compound; symmetry; functional; result; experiment
AlBO₃; Pnma, no. 62; DFT-r2SCAN; "electron mass (along a) 1.1 m_e; electron mass (along b) 1.1 m_e; electron mass (along c) 1.3 m_e"; -
La2AgAu3Zn4; P-4m2; DFT-r2SCAN; "mean Bader charge (La) 1.65 e; mean Bader charge (Ag) -0.39 e; mean Bader charge (Au) -1.18 e; mean Bader charge (Zn) 0.16 e"; -
Zr₂Mo; Fd3̄m, no. 227; DFT-r2SCAN; "mean Bader charge (Zr) 0.83 e; mean Bader charge (Mo) -1.67 e"; -
RbCoNbS3; P21/m; DFT-r2SCAN; "field gradient Vzz (Rb) -5.68 ×10²¹ V/m²; field gradient's asymmetry (Rb) 0.53; quadrupole coupling size (Rb) 18.3 MHz; highest NQR line (Rb) 9.59 MHz; field gradient Vzz (Co) 3.74 ×10²¹ V/m²; field gradient's asymmetry (Co) 0.69"; -
LaPt₂CuZn; I4̄m2, no. 119; DFT-r2SCAN; states at the Fermi level 0.43 per eV per atom; -
Y₂MgMnC; P4/mmm, no. 123; DFT-r2SCAN; "reflectance (450 nm) 43 %; reflectance (550 nm) 41 %; reflectance (633 nm) 41 %; reflectance (650 nm) 41 %"; -
BaHg2; P6/mmm; DFT-r2SCAN; "plasma frequency 4.15 eV; rms Fermi velocity 4.94 ×10⁵ m/s; resistivity times mean free path 16.8 ×10⁻¹⁶ Ω m²; lowest plasma frequency 3.95 eV; highest plasma frequency 4.25 eV; resistivity times mean free path along best axis 16.2 ×10⁻¹⁶ Ω m²"; -
FeAgSn₄; I4/mcm, no. 140; DFT-r2SCAN; "nearest neighbours (Fe–Sn) 2.82 Å; nearest neighbours (Fe–Ag) 2.92 Å"; -
Ta2NiGe; P21/m; DFT-r2SCAN; "unscreened plasma energy of free electrons 3.76 eV; least unscreened plasma energy over polarisations 3.24 eV; lowest plasmon 19.22 eV; sunlight absorbed by an opaque piece 46 %; daylight through a 10 nm film 26 %; width of hyperbolic range 0.00 eV"; -
La₆CoI₁₀; P1̄, no. 2; r²SCAN+rVV10; "mean Bader basin volume (La) 25.0 Å³; mean Bader basin volume (Co) 32.1 Å³; mean Bader basin volume (I) 50.8 Å³"; -
Tl₅Nb₂S₄Br₉; Immm, no. 71; r²SCAN+rVV10 shifted to the HSE06 gap; "refractive index at 589 nm (along a) 2.40; refractive index at 589 nm (along b) 2.45; refractive index at 589 nm (along c) 2.57"; -
Y₆Sn₂SbSe₃; C2/m, no. 12; r²SCAN+rVV10; "colour CIELAB (L*) 67; colour CIELAB (a*) 0.00; colour CIELAB (b*) 1; colour CIELAB (C*) 1"; -
CoTi₄Se₈; C2/m, no. 12; DFT-r2SCAN; volume 20.5 Å³/atom; -
ZrTeO₅; C2/c, no. 15; DFT-r2SCAN; "shear modulus 109 GPa; Young's modulus 277 GPa; Poisson ratio 0.27; density 5.61 g/cm³; hydrostatic bulk modulus 202 GPa; universal anisotropy index 2.3"; -
Mg₆PdCu₂; Immm, no. 71; DFT-r2SCAN; "reflectance (450 nm) 76 %; reflectance (550 nm) 80 %; reflectance (633 nm) 82 %; reflectance (650 nm) 82 %"; -
HgPdSe2; C2/m; r²SCAN+rVV10; volume 23.2 Å³/atom; -
Rb₂BaAs₂O₆; C2/m, no. 12; DFT-HSE06; "computed least direct gap 5.24 eV; computed band gap with spin-orbit coupling 5.24 eV"; -
HfRu₆Al₅; Immm, no. 71; DFT-r2SCAN; "reflectance (450 nm) 39 %; reflectance (550 nm) 33 %; reflectance (633 nm) 38 %; reflectance (650 nm) 41 %"; -
dhcp Pd; P6₃/mmc, no. 194; DFT-r2SCAN; "log moment slope with log volume 0.25; hydrostatic bulk modulus 183 GPa"; Pd (phase not stated): bulk modulus 191.6 GPa (single crystal, 220 K, from cubic single-crystal elastic constants)
Sc₂RuAl₃; P6₃/mmc, no. 194; DFT-r2SCAN; volume 17.1 Å³/atom; -
Ti₂MoMn; P4/mmm, no. 123; DFT-r2SCAN; "interband ε2 (3 eV) 19; interband ε2 (5 eV) 12"; -
Na₂Pd₃O₄; Immm, no. 71; DFT-HSE06; computed band gap 1.98 eV; -
SrPd₂As₂; P4/nmm, no. 129; DFT-r2SCAN; "nearest neighbours (Pd–As) 2.51 Å; nearest neighbours (Sr–As) 3.35 Å"; -
Sc₅Al; Cmmm, no. 65; DFT-r2SCAN; "shear modulus 41.2 GPa; Young's modulus 101 GPa; Poisson ratio 0.23; density 3.03 g/cm³; hydrostatic bulk modulus 62.4 GPa; universal anisotropy index 0.84"; -